First-principles data

Task: estimate the DFT-PBEsol result for AtH4N (space group Imm2) (biaxial ε_∥ = -1%, (001) plane).
Answer: E_strain 0.226 meV per atom and average of the two in-plane principal stresses (tension taken as positive) -0.221 GPa

Task: estimate the r2SCAN-L result for CdMgO3Zn (space group P3m1) (+0.75% strain applied along the [1-100] axis).
Answer: E_strain 0.197 meV per atom and uniaxial tensile stress (negative in compression) 0.693 GPa

Q: What does r2SCAN+D3(BJ)-ATM give for InGa3As3N (space group Pm) (+2.4% uniaxial strain along [001])?
A: The E_strain is 4.682 meV per atom and the uniaxial tensile stress (negative in compression) is 3.053 GPa.

Q: What does DFT (r2SCAN) give for AgCdCuS3SeSn (space group P1) (+3% equibiaxial strain in (010), other strain components zero)?
A: The E_strain is 16.71 meV per atom and the average of the two in-plane principal stresses (tension taken as positive) is 3.543 GPa.

Task: estimate the GFN1-xTB (tight binding) result for In5P3AsSb (space group Cm) (+0.75% biaxial strain in the (001) plane).
Answer: E_strain 0.668 meV per atom and average of the two in-plane principal stresses (tension taken as positive) 0.519 GPa

Task: estimate the revTPSS result for AlF6Y (space group Fm-3m) (biaxial ε_∥ = +3%, (001) plane).
Answer: E_strain 18.39 meV per atom and average of the two in-plane principal stresses (tension taken as positive) 6.536 GPa

Q: What does PET-OMAD-S (machine-learned potential) give for Ag2BaMgO8V2 (space group P-3) (under uniaxial strain of +2.25% in the [1-100] direction, other dimensions fixed)?
A: The E_strain is 3.083 meV per atom and the uniaxial tensile stress (negative in compression) is 3.196 GPa.

Q: What does MACE-MPA-0 (machine-learned potential) give for BiMgO3 (space group R-3) (biaxial ε_∥ = -2%, (10-10) plane)?
A: The E_strain is 7.770 meV per atom and the average of the two in-plane principal stresses (tension taken as positive) is -4.503 GPa.

Task: estimate the r2SCAN+D3(BJ) result for ordered Cd0.25Hg0.75O (space group Pm) (biaxial ε_∥ = +2%, (010) plane).
Answer: E_strain 5.347 meV per atom and average of the two in-plane principal stresses (tension taken as positive) 2.617 GPa

Task: estimate the DFT-PBEsol result for InSnF5 (space group Immm) (-0.75% biaxial strain in the (001) plane).
Answer: E_strain 0.735 meV per atom and average of the two in-plane principal stresses (tension taken as positive) -0.791 GPa

Q: What does PET-OMat-S+D3(BJ) (machine-learned potential) give for PbHfO3 (space group R3m) (-1.5% biaxial strain in the (0001) plane)?
A: The E_strain is 5.791 meV per atom and the average of the two in-plane principal stresses (tension taken as positive) is -4.352 GPa.

Q: What does DFT (LDA) give for C6HfSi2Ti3 (space group P3m1) (biaxial ε_∥ = -1.5%, (0001) plane)?
A: The E_strain is 6.100 meV per atom and the average of the two in-plane principal stresses (tension taken as positive) is -5.322 GPa.